DFT results

NiFe3Sn2(PO4)6 (R3)
functional: r²SCAN+U
energy separation to the next valence band of the same spin: 2.00 eV
energy spacing ΔE between the α- and β-spin valence-band tops: 1.64 eV

KFeCl3 (Pnma)
functional: r²SCAN+U
energy separation to the next valence band of the same spin: 0.00 eV

Mg30NiFeO32 (P4/mmm)
functional: r²SCAN+U
energy separation to the next valence band of the same spin: 1.55 eV
energy spacing ΔE between the α- and β-spin valence-band tops: 0.93 eV

Li2PaBr6 (P-31c)
functional: r²SCAN+rVV10
energy separation to the next valence band of the same spin: 0.00 eV
energy spacing ΔE between the α- and β-spin valence-band tops: 2.38 eV

Fr2RbCoF6 (Immm)
functional: r²SCAN+U
energy separation to the next valence band of the same spin: 0.07 eV

Ca2AgNi2V3O12 (I41/acd)
functional: r²SCAN+U
energy separation to the next valence band of the same spin: 0.00 eV

Ag3Ni2F7 (I4/mmm)
functional: r²SCAN+U
energy separation to the next valence band of the same spin: 0.00 eV

double perovskite cesium sodium iron chloride (Fm-3m)
functional: r²SCAN+U+rVV10
energy separation to the next valence band of the same spin: 0.00 eV

K3Fe2Se4 (Pnma)
functional: r²SCAN+rVV10
energy separation to the next valence band of the same spin: 0.00 eV

MnFe(PO4)2 (Pmc21)
functional: r²SCAN+U
energy separation to the next valence band of the same spin: 0.37 eV

NaGdO2 (I41/amd)
functional: r²SCAN
energy separation to the next valence band of the same spin: 0.00 eV

Ag2MnTi2S6 (P-31m)
functional: r²SCAN
energy separation to the next valence band of the same spin: 0.03 eV

BaCeCl5 (C2/c)
functional: r²SCAN+U
energy separation to the next valence band of the same spin: 0.00 eV
energy spacing ΔE between the α- and β-spin valence-band tops: 1.39 eV

RbLiHg2F8 (P-1)
functional: r²SCAN
energy separation to the next valence band of the same spin: 0.77 eV

Pr3IrO7 (Cmcm)
functional: r²SCAN
energy separation to the next valence band of the same spin: 0.00 eV

MnSn4Se5 (I4)
functional: r²SCAN+rVV10
energy separation to the next valence band of the same spin: 0.18 eV

K2WOCl5 (I4mm)
functional: r²SCAN+U+rVV10
energy separation to the next valence band of the same spin: 0.34 eV

UH2Te (Pmmn)
functional: r²SCAN
energy separation to the next valence band of the same spin: 0.12 eV

Rb4NpPu3O8 (R-3m)
functional: r²SCAN
energy separation to the next valence band of the same spin: 0.00 eV

CsTlCuF6 (Imma)
functional: r²SCAN
energy separation to the next valence band of the same spin: 0.12 eV

Mg3MnI8 (R-3m)
functional: r²SCAN+U+rVV10
energy separation to the next valence band of the same spin: 0.20 eV

CuMgP2O7 (P-1)
functional: r²SCAN
energy separation to the next valence band of the same spin: 0.08 eV

NaMgMn2O4 (P-1)
functional: r²SCAN+U
energy separation to the next valence band of the same spin: 0.34 eV

LaMnN3 (P-1)
functional: r²SCAN
energy separation to the next valence band of the same spin: 0.36 eV

Tl2TmNpSe4 (P2/m)
functional: r²SCAN+rVV10
energy separation to the next valence band of the same spin: 0.31 eV

Pr2Fe2O3S2 (I4/mmm)
functional: r²SCAN
energy separation to the next valence band of the same spin: 0.16 eV

KCr5S8 (C2/m)
functional: r²SCAN
energy separation to the next valence band of the same spin: 0.27 eV

Fr2LiCeBr6 (Fm-3m)
functional: r²SCAN+U
energy separation to the next valence band of the same spin: 1.30 eV
energy spacing ΔE between the α- and β-spin valence-band tops: 1.31 eV

AcNpN3 (R-3c)
functional: r²SCAN
energy separation to the next valence band of the same spin: 0.00 eV

FeTaMoO6 (P42nm)
functional: r²SCAN+U
energy separation to the next valence band of the same spin: 0.00 eV

NaCrF4 (P21/c)
functional: r²SCAN+U
energy separation to the next valence band of the same spin: 0.02 eV

Rb3La2NpS6 (C2/m)
functional: r²SCAN+rVV10
energy separation to the next valence band of the same spin: 0.00 eV